Simulation summary

Crystal; Space group; System; measured; Theory; Remark; Result
NaCl-type SrTe; -; under biaxial strain of +3% in the (001) plane; unstrained SrTe (rock-salt, Fm-3m): density = 4.83 g/cm³; DFT-PBEsol; -; "volumetric mass density 4.690 g/cc; ⟨dNN⟩ 3.284 Å; minimum distance from Sr to its nearest neighbors 3.284 Å; distance from strontium to the furthest atom in its first coordination sphere 3.406 Å; εzz (z normal to the (001) plane) -0.715 %"
CaZnSSe; #156; -; -; DFT (LDA); -; "volumetric mass density 3.589 g/cc; ⟨dNN⟩ 2.455 Å; lattice parameter a 4.057 Å; unit-cell edge length c 14.05 Å; average Ca-site bond length (4 nearest neighbors) 2.683 Å"
ScAl3O6; #146; under biaxial strain of -0.5% in the (0001) plane; -; rSCAN; doubtful; hole effective mass (harmonic mean over directions) 2.886 m0
TaTi4C5; R-3m; -; -; PET-MAD-S 1.6 (machine-learned potential); -; mean atomic volume 10 A^3/atom
NbWV2Si4; #25; lattice fixed to that of NbZrV2Si4; -; DFT-PBEsol; -; electronic density of states near the Fermi level (within about 0.2 eV) 0.727 states/eV per atom
ZrN; #194; under biaxial strain of -0.5% in the (0001) plane; -; DFT (r2SCAN); -; electronic density of states near the Fermi level (within about 0.2 eV) 0.268 states/eV per atom
Zn2InAl3O8; Cm; -1% uniaxial strain along [100]; -; PBEsol+D3(BJ); doubtful; hole effective mass (harmonic mean over directions) 2.180 m0
SnSi3O8; #71; -; -; DFT-PBE; -; computed band gap Eg 3.6 eV
Sb2PI; #156; pressurized to 1.5 GPa; -; PBE+D3(BJ); -; mean atomic volume 27 A^3/atom
NiZrO3; R3c; -; -; SevenNet-l3i5 (machine-learned potential); without LO-TO splitting; highest phonon wavenumber at q = 0 (without LO–TO splitting) 694 cm^-1
WMoSe3Te; #156; -; -; PET-OMat-S+D3(BJ) (machine-learned potential); -; mean atomic volume 21 A^3/atom
MoSeTe; #186; under biaxial strain of -0.5% in the (0001) plane; -; PBE+D3(BJ); -; "lattice parameter a 3.369 Å; unit-cell edge length c 13.20 Å; volumetric mass density 7.744 g/cc; ⟨dNN⟩ 2.593 Å; minimum distance from Te to its nearest neighbors 2.709 Å; distance from tellurium to the furthest atom in its first coordination sphere 2.709 Å"